First-principles data

DFT-r2SCAN run on Ga1 Nb3 Si1 in Cmmm finished: bulk modulus B_0 = 191 GPa